{"formula": "outward diffusion of O at the Co/Si-terminated CoSi2(110) surface", "case": "1.2 O atoms/nm², from its most stable site up to 2.15 Å deep to that on the surface", "xc": "r2SCAN+rVV10 on rescaled rev-vdW-DF2 geometries", "remark": "not checked against measurements; a lower route may have been missed", "overall barrier (without zero-point energy) [eV]": 0.90}
{"formula": "S diffusion along the coincidence interface of Cu(111) with two sheets of graphene", "case": "lattice-matched at 12:13 surface cells with a 16.1° twist, mismatch strain of -1.5% and -1.5% taken up by graphene", "xc": "r2SCAN+rVV10", "remark": "the same calculation in r2SCAN missed its lab check; an idealized interface", "energy of the substitutional S above the most stable state of S there [eV]": 0.00, "energy of the pair of substitutional S and a vacancy on Cu sites above the most stable state of S there [eV]": 0.53, "energy of the S interstitial or interstitialcy above the most stable state of S there [eV]": 0.83}
{"formula": "a free-standing (100) film of 6 cation layers cut from polar orthorhombic (Pca21) HfO2", "case": "polar axis c, 1×2 cell, bare, doped with 1 N for O and 1 F for O per 51 Å² cell, dopants in the outermost cation layer", "xc": "r2SCAN+rVV10", "remark": "not checked against measurements", "solution energy (taking up HF and NH3 and giving off H2O) [eV per N]": 1.127, "change on doping in the vacuum-level step (face near the dopants minus far face) [eV]": -0.49}
{"formula": "fluorinated α-Al2O3(0001), with 5.1 terminal F and 5.1 bridging F per nm²", "case": "recoil ejection of O from the surface, kick along the outward normal to the O atom, which has 3 O-Al bonds to the surface and lies 2.37 Å below the highest atom, 1.37 nm² cell at 0 K", "xc": "r2SCAN molecular dynamics", "remark": "not checked against measurements; it probably has to squeeze past another atom", "threshold recoil energy [eV]": 13.5, "ratio of the threshold recoil energy to the frozen-atom removal energy": 1.34}
{"formula": "decomposition of adsorbed Co(CO)3(NO) to adsorbed Co(CO)2(NO) and CO over Co/Si-terminated CoSi(100) with 13.7 preadsorbed silicon atoms per square nanometer", "case": "cell cross-section 1.17 nm^2", "xc": "harmonic transition-state theory on optB88-vdW//rev-vdW-DF2", "remark": "the same calculation in rev-vdW-DF2 missed its lab check on clean surfaces' barriers; an adsorbed state may be short-lived; may be too fast, as any rise to the separated fragments isn't counted", "log10 of the forward rate constant in s⁻¹ (200 °C)": 8.7, "log10 of the forward rate constant in s⁻¹ (300 °C)": 9.6, "log10 of the forward rate constant in s⁻¹ (400 °C)": 10.2}
{"formula": "OH-terminated a-InGaZnO4, reconstructed, with 6.9 Br/nm² substituted for OH", "case": "recoil ejection of ZnBr from the surface, kick along the outward normal to the group ZnBr as a whole with ligands that it shared with its neighbours, which has 2 Zn-O, 1 Zn-Br, 1 Br-In and 1 Br-Zn bonds to the surface and whose Zn lies 1.66 Å below the highest atom, 1.16 nm² cell at 0 K", "xc": "DFT-r2SCAN", "remark": "a learned potential made the glass", "mean length of its Zn-O bonds to the surface (before the kick) [Å]": 1.98, "length of its Zn-Br bond to the surface (before the kick) [Å]": 2.53, "length of its Br-In bond to the surface (before the kick) [Å]": 2.98, "length of its Br-Zn bond to the surface (before the kick) [Å]": 2.99, "Zn-Br bond length within the group (before the kick) [Å]": 2.44, "total Bader charge of the group (before the kick) [e]": 0.63}
{"formula": "clean (0001) surface of ruthenium", "case": "C atom (bonded to 2 H, N and C; one of 2 alike) of intact adsorbed HNEt2, adsorption density 0.99 nm⁻²", "xc": "r2SCAN ΔSCF on r2SCAN+rVV10 geometries", "remark": "not checked against measurements", "core-level C 1s binding-energy shift (relative to C bonded to 2 H, N and C in gaseous HNEt2, after adding the adsorbate-free surface's work function) [eV]": -0.60, "initial-state part of the C 1s shift (relative to C bonded to 2 H, N and C in gaseous HNEt2, after adding the adsorbate-free surface's work function) [eV]": 1.89, "final-state (screening) part of the C 1s shift (relative to C bonded to 2 H, N and C in gaseous HNEt2, after adding the adsorbate-free surface's work function) [eV]": -2.49}
{"formula": "polar orthorhombic (Pca21) Hf0.25Zr0.75O2 with Ga on 12.5% of the cation sites and compensating vacancies on 3.12% of the O sites", "case": "fully relaxed (zero stress), one Zr21Hf7Ga4O62 SQS realization, single ferroelectric domain, Voigt axes 1 ∥ long lattice vector and 3 ∥ P counted from fluorite", "xc": "DFT-PBEsol", "remark": "not checked against measurements; the polar phase is strongly distorted", "elastic constant C44 [GPa]": 62, "elastic constant C55 [GPa]": 50, "elastic constant C66 [GPa]": 74}
{"formula": "amorphous SrTiO3", "case": "reaction Ti-O + H2 → Ti-H + H-O of one molecule with one Ti-O bond, at one 1.84 Å bond picked for a low product, with the attacked Ti bonded to 5 O, and the leaving O to 1 Ti and 4 Sr at angles of 89°, 95°, 105° and 159° to the bond", "xc": "rev-vdW-DF2 on r2SCAN+rVV10 geometries", "remark": "barely checked against measurements; a learned potential made the glass; other bonds change too; probably about 0.2 eV too low, to judge by coupled cluster on molecules; the search is unsure in glasses with a metal; reducing the cations instead may be far more favourable; includes the molecule's move from another atom, where it may react more easily; the attacked bond doesn't fully break", "activation barrier (from the molecule's lowest state beside the bond) [eV]": 0.92}
{"formula": "non-crystalline In-Ga oxide of metal composition In:Ga = 1:5", "case": "In atom (bonded to 6 O; 2.92 Å from the defect) at interstitial H (charge +1; as a hydroxyl; nearest metals Ga at 2.5 Å, Ga at 2.6 Å, In at 2.8 Å, Ga at 2.8 Å and In at 2.9 Å)", "xc": "HSE06 on r2SCAN geometries", "remark": "such values missed their lab check, which had only other elements; a learned potential made the glass", "quadrupole coupling C_Q of ¹¹⁵In [MHz]": -274}
{"formula": "cerium(IV) oxide", "sg": "Fm-3m, cubic", "case": "fluorite structure, (001)[110] shear, other stress components relaxed", "xc": "DFT-r2SCAN", "remark": "past the first instability in r2SCAN", "stiffness of the softest long-wavelength acoustic wave (at 21% shear strain) [GPa]": 26.6}
{"formula": "one nitrogen atom introduced into the amorphous W4N structure", "case": "averaged over cells", "xc": "DFT-r2SCAN", "remark": "not checked against measurements; the glass itself settled at a site, which makes this unsure; a learned potential made the glass", "zero-point correction to the solution energy at the most stable site (from N2 gas) [eV]": 0.03}
{"formula": "cubic Y2O3", "sg": "Ia-3", "case": "Ti on Y's site, charge +2, spin 1/2, on the Y site with 6 O at a mean 2.28 Å, about C1 symmetry, nucleus: Y with 6 O at 2.21 to 2.40 Å, 2.25 Å from the atom with the most spin", "xc": "DD-PBE0 on HSE06 geometries", "remark": "the isotropic part lacks core polarization", "isotropic ⁸⁹Y hyperfine coupling a [MHz]": 8.47, "axial ⁸⁹Y hyperfine coupling b (A∥ = a + 2b) [MHz]": 0.16}
{"formula": "near-interfacial V_O in Si0.75Ge0.25(001)/SiO2/HfO2 (Si0.75Ge0.25 pseudomorphic to Si)", "case": "2.6 Å into the amorphous SiO2 from interface 1, the upper (001) face of Si0.75Ge0.25 against SiO2, total charge 0, reaction: among the atoms of Si-Si + a free H atom, a step that breaks Si-H and forms Si-Si and Si-H", "xc": "RPBE", "remark": "one path at one site in one model; not checked against measurements", "energy of the final state relative to the neutral site alone and a free H atom [eV]": -2.43}
{"formula": "β-Si3N4(0001) terminated with 6.0 NH2 and 6.0 NH groups per nm²", "case": "reaction N-H* + V(NMe2)4 → N-V(NMe2)3* + HNMe2 (first ligand exchange), periodic surface cell, 1.50 nm²", "xc": "r2SCAN+rVV10", "remark": "this method missed its lab check on barriers", "activation barrier (from the adsorbed state) [eV]": 1.41, "transition-state energy (relative to the separated reactants) [eV]": 0.76, "reverse barrier (from the adsorbed products) [eV]": 0.20}
{"formula": "4H-carborundum", "case": "defect pair of a Ti substitutional on Si and a Be substitutional on Si (Ti_Si–Be_Si), 4H polytype, charge -1, spin 1/2, on the hexagonal site of Si and the quasi-cubic site of Si, about C1 symmetry, nucleus: Si with 4 C at 1.86 to 1.90 Å, 1.86 Å from the atom with the most spin, the 3rd highest in isotropic coupling's size of 3 such", "xc": "DD-PBE0 on HSE06 geometries", "net spin on the atom (in its Voronoi cell) [electrons]": 0.005}